Computed values

tetragonal NdNiAs2 (P4/nmm, no. 129) by r2SCAN -> formation enthalpy -0.98 eV atom⁻¹
tetragonal Ga2TeS2 (I4_1md, no. 109) by r2SCAN -> high-frequency dielectric constant ε_∞ 6.02
rhombohedral MgCd3F6 (R32, no. 155) by HSE06 -> computed energy band gap 3.87 eV
hexagonal Zr6RuSb2 (P-62m, no. 189) by r2SCAN -> ρ_ph(300 K) along the best-conducting direction (r2SCAN) 61.17 μΩ-cm, resistivity anisotropy ρ_max/ρ_min (r2SCAN) 4.06, electrical resistivity due to phonon scattering at 77 K, calculated with Ziman's formula and the r2SCAN functional 23.70 μΩ-cm, r2SCAN phonon-limited TCR at 300 K 0.35 % per K, r2SCAN Drude scattering time τ at 300 K 4.5 fs, ħω_p (r²SCAN) 2.99 eV
trigonal CaZr2I4Cl2 (P-3m1, no. 164) by r2SCAN+rVV10 -> cell volume per atom 29.7 Å³/atom
Li4H3 (P-3m1) by r2SCAN+rVV10 -> formation enthalpy -0.35 eV atom⁻¹
cubic LiPdH3 (Pm-3m, no. 221) by PBEsol -> formation enthalpy -0.35 eV atom⁻¹
monoclinic InAlTe3 (Cc, no. 9) by HSE06 -> computed E_g^dir 1.84 eV, computed fundamental gap including spin–orbit effects 1.61 eV
monoclinic Sr(ClO2)2 (strontium chlorite) (C2/m, no. 12) by r2SCAN+rVV10 -> ε(0) 6.4
SbSeI (Pnma) by r2SCAN+rVV10 -> conduction-band density of states effective mass 1.03 m_0, m*_e along the lightest axis 0.20 m_0, heaviest principal electron mass 1.02 m_0, splitting between the lowest and next conduction bands at the conduction band minimum 0.11 eV, valence-band DOS effective mass 3.59 m_0, lowest hole effective mass in any crystal direction 0.92 m_0
KAs4O6Cl (P6/mmm) by rev-vdW-DF2 -> ρ_calc 3.65 g/cm³, decomposition energy ΔE_d (compound minus competing phases) -11 meV per atom
SbCl (P21/m) by HSE06 -> computed energy band gap 0.00 eV